First-principles data

- hcp La(0001) surface [P63/mmc], 11.9 Å film: rev-vdW-DF2 density of states within about 0.2 eV of the Fermi energy 1.798 states/eV per atom
- Ti(001) surface [Fm-3m], 6.2 Å film: WC workfunction 4.0 eV; vs lab value: Ti (P63/mmc): work function 4.2 eV (photoelectric emission)
- TiNiCu intermetallic [I4mm], (110) facet, 4.3 Å film: DFT-LDA workfunction 4.7 eV
- ZrScAgHg5 intermetallic [Amm2]: r2SCAN meta-GGA density of states within about 0.4 eV of the Fermi energy 0.565 states/eV per atom, enthalpy of mixing ΔH_mix from the P-6m2 end members ZrScHg6 and ZrScAg6 -16.58 meV/atom
- TaGeSi [P3212], Sn_Ta, 1 in 9: LAK (remark: doubtful: it includes the strain energy of another functional's geometry) substitution energy E_sub 5.3 eV
- fcc Al(110) surface, 11.4 Å film: WC surface energy per unit area 1.1 J/m²; vs lab value: Al (fcc, Fm-3m): mean surface energy 1.14 J/m²
- half-Heusler LuNiSb(110) surface, 6.6 Å film: DFT (PBEsol) surface energy per unit area 1.5 J/m²
- Sn2Ge2TeSe3 [Cm]: PET-OMat-S (machine-learned potential) V/N 28 A^3/atom